Computed values

trigonal Sn2HfS6 (tin hafnium sulfide) [P-3m1], -2% biaxial strain in the (0001) plane by GLLB-SC → conduction-band effective mass 0.52 m0
monoclinic Sc3Ga3AlN7 (scandium gallium aluminum nitride) [Cm] by r2SCAN meta-GGA → mean distance d_avg of the 6 nearest atoms from the Ga site 2.165 Å